1. Ag2CdSiSeS3 (space group Cm): QSGW with the vertex fundamental gap from vertex-corrected quasiparticle self-consistent GW 2.30 eV, smallest direct gap in vertex-corrected quasiparticle self-consistent GW 2.44 eV
2. Ag2In2SeS3 (space group C2): QSGW with the vertex fundamental gap from vertex-corrected quasiparticle self-consistent GW 1.68 eV, smallest direct gap in vertex-corrected quasiparticle self-consistent GW 1.68 eV
3. monoclinic Al₂Ca₃N₄ (space group C2/c): QSGW with the vertex fundamental gap from vertex-corrected quasiparticle self-consistent GW 5.08 eV, smallest direct gap in vertex-corrected quasiparticle self-consistent GW 5.08 eV
4. hexagonal lithium borocarbide (LiBC) (space group P6₃/mmc): QSGW with the vertex fundamental gap from vertex-corrected quasiparticle self-consistent GW 1.87 eV, smallest direct gap in vertex-corrected quasiparticle self-consistent GW 2.19 eV